Simulation summary

TlInF6 (R-3)
functional: PW91
energy of mixing from InF3 and TlF3 in the R-3c structure: 3.609 meV/atom